hydroxylated monoclinic HfO2(-111) slab carrying 2.3 terminal OH groups, 2.3 bridging OH groups and 2.3 H2O molecules per square nanometer of surface, F atom (in C4F5; bonded to C; F-C 1.36 Å; one of 3 alike) of reacted hexafluorobutadiene (split into F (on Hf) and C4F5 (on O)), coverage = 0.76/nm2 / r²SCAN ΔSCF on r²SCAN+rVV10 geometries (remark: its lab check passed, but had no case like this; other products may be lower) / F 1s BE (vs. E_vac of the adsorbate-free surface, one-point calibration to experiment) 691.70 eV